- Si(100)-(2×1), with one H on each dimer atom, reaction Si-H* + Ru(EtCp)2 → Si-Ru(EtCp)* + EtCpH (Ru(EtCp)2 = bis(ethylcyclopentadienyl)ruthenium) at a full inhibitor layer of butylphosphonic acid (bound by BuPO3H2 + H* → PC4H10O3* + H2; 5.1 per nm²), less one molecule per cell,, 1.18 nm² cell, gas at 10 Pa: transition-state theory on HSE06-D3(BJ)//r²SCAN+rVV10 (remark: not checked against measurements; a structure isn't fully relaxed; a surface atom is drawn up, over an unknown barrier; from a constrained structure, not a true saddle; its electronic state is in doubt; other bonds change too; with estimated vibrations) log10 of the rate constant of the reaction from the adsorbed state in s⁻¹ (250 °C) -58.4